## tetragonal CaCuBi in P4/nmm, #129
SevenNet-l3i5 (machine-learned potential) results
bulk modulus B0: 32 GPa

## tetragonal ScPd₄As₂ in P4₂/mnm, #136
PET-OMAD-S (machine-learned potential) results
bulk modulus B0: 142 GPa

## tetragonal CoPtCuAl₅ in P4mm, #99
MACE-MPA-0 (machine-learned potential) results
bulk modulus B0: 128 GPa

## TaNi7As2 in I4/mmm
MACE-MPA-0 (machine-learned potential) results
bulk modulus B0: 178 GPa

## La4PdPSe2 in P2/m
PET-OMAD-S (machine-learned potential) results
bulk modulus B0: 67 GPa

## tetragonal BaYAg₂ in P4/mmm, #123
PET-OMAD-S (machine-learned potential) results
bulk modulus B0: 41 GPa

## hexagonal Zr₄SiC₂P in P-6m2, #187
GGA-PBEsol results
bulk modulus B0: 171 GPa

## tetragonal VNi in P4/mmm, #123
GGA-PBEsol results
bulk modulus B0: 229 GPa

## monoclinic ordered Hf₁.₅Ti₀.₅MoC₂N in C2, #5
MACE-MPA-0 (machine-learned potential) results
bulk modulus B0: 270 GPa

## triclinic AlGa₂Se₃ in P-1, #2
HSE06+D3(BJ) results
bulk modulus B0: 37 GPa

## orthorhombic YIn₂N₃ in Immm, #71
r²SCAN results
bulk modulus B0: 175 GPa

## tetragonal NbTa₈ in I4/mmm, #139
MACE-MPA-0 (machine-learned potential) results
bulk modulus B0: 196 GPa

## Au4Cu in I4/mmm
EAM (force field) results
bulk modulus B0: 178 GPa

## monoclinic Ba₃Sr₃Ir₃Al₂Ga in Cm, #8
r²SCAN results
bulk modulus B0: 25 GPa

## NaMg2AlSe4 in I-42m
GGA-PBEsol results
bulk modulus B0: 39 GPa

## cubic Cu₃SbS₄ in P-43m, #215
PET-OMAD-S (machine-learned potential) results
bulk modulus B0: 76 GPa

## orthorhombic LaZn₃Si in Fmm2, #42
HSE results
bulk modulus B0: 79 GPa

## orthorhombic Ti₃PdAl₂ in Cmmm, #65
SevenNet-0 (machine-learned potential) results
bulk modulus B0: 141 GPa

## GaAl3As2Sb2 in Pm
GGA-PBEsol results
bulk modulus B0: 62 GPa

## tetragonal ordered Ba₀.₇₅Sr₀.₂₅TaIr in I4mm, #107
PET-MAD-S 1.6 (machine-learned potential) results
bulk modulus B0: 43 GPa

## rhombohedral RuCo₆ in R-3m, #166
r²SCAN results
remark: doubtful
bulk modulus B0: 215 GPa

## Gd7RuI12 in R-3
GGA-PBEsol results
bulk modulus B0: 12 GPa

## monoclinic Ru₄Ni₃ in C2/m, #12
PET-OMat-S (machine-learned potential) results
bulk modulus B0: 247 GPa

## orthorhombic FePd₃Cu in Cmcm, #63
GGA-PBEsol results
bulk modulus B0: 194 GPa

## triclinic Mg₂Hg₄S₂Te₃Se in P1, #1
HSE results
bulk modulus B0: 45 GPa

## hexagonal ordered Ta₀.₅Nb₀.₅Pd₃ in P-6m2, #187
PET-OMat-S (machine-learned potential) results
bulk modulus B0: 202 GPa

## Ba3RaF8 in Pm-3m
HSE results
bulk modulus B0: 56 GPa

## tetragonal Au₅Cu₃ in P4/mmm, #123
GGA-PBEsol results
bulk modulus B0: 171 GPa

## tetragonal SrAc₂S₂H₄ in I4/mmm, #139
GGA-PBEsol results
bulk modulus B0: 62 GPa

## rhombohedral ZrTa₂WC₄ in R3m, #160
GGA-PBEsol results
bulk modulus B0: 327 GPa

## monoclinic RhNbO₄ in P2/c, #13
GGA-PBEsol results
bulk modulus B0: 227 GPa

## triclinic Au₂Cu₃AgIn₈ in P1, #1
MACE-MPA-0 (machine-learned potential) results
bulk modulus B0: 61 GPa